Simulation summary

According to MACE-MPA-0 (machine-learned potential), a neutral Pb vacancy in PbTe2 in Pa-3 (24-atom cell, Pb-rich) has an E_form of 1.21 eV.
According to rev-vdW-DF2, a neutral tin vacancy (V_Sn) in PtSnSSe3 in No. 156 (24-atom cell, from the pure elements) has an E_form of 3.67 eV.
According to WC, a neutral zirconium vacancy (V_Zr) (site 5 of 5) in Al3Zr12Hf in No. 123 (32-atom cell, from the pure elements) (remark: doubtful: it includes the strain energy of another functional's geometry) has an E_form of 2.46 eV.
According to DFT-PBEsol, neutral antisite molybdenum on the tungsten sublattice (Mo_W) (next to 6 Nb and 2 W) in Mo2W3Nb3 in No. 166 (32-atom cell, from the pure elements) has an E_form of -0.13 eV.
According to r2SCAN+SOC, neutral antisite tellurium on the silver sublattice (Te_Ag) (site 1 of 3) in BiAg5Te6 in No. 12 (36-atom cell, from the pure elements) (remark: doubtful: it includes the strain energy of another functional's geometry) has an E_form of 0.20 eV.
According to DFT-PBEsol, a neutral Cu-on-W antisite in CaCuW2O8 in P-1 (36-atom cell, from the pure elements) (remark: doubtful) has an E_form of 10.57 eV.
According to DFT (LDA), neutral oxygen at an interstitial site (O_i) in AlGa3In4Sb8 in No. 8 (32-atom cell, from the pure elements) (remark: doubtful: it includes the strain energy of another functional's geometry) has an E_form of -2.47 eV.
At the optPBE-vdW level, neutral interstitial cadmium (Cd_i) in Zn3CdCsAs3 in No. 25 (32-atom cell, from the pure elements) (remark: doubtful: it includes the strain energy of another functional's geometry) shows an E_form of 2.31 eV.